First-principles data

TiNb11 (Cmmm, No. 65), -1% uniaxial strain along [100]
functional: DFT-r2SCAN
DOS within ~0.4 eV of EF: 1.409 states/eV per atom

Ga3AlNAs3 (R3m, No. 160)
functional: DFT (LDA)
remark: doubtful: it includes the strain energy of another functional's geometry
formation energy per atom: -0.22 eV/atom

Ca2MgAg4Al3 (P-4m2)
functional: PBEsol+SOC
DOS within ~0.2 eV of EF: 0.469 states/eV per atom

CrAg7 (I4/mmm, No. 139)
functional: DFT-PBEsol
remark: not the ground state
density: 10.11 g/cm³
average nearest-neighbor distance: 2.855 angstrom
lattice parameter a: 5.710 angstrom
c-axis length: 8.129 angstrom
average of the 12 shortest interatomic distances from the Cr site: 2.861 angstrom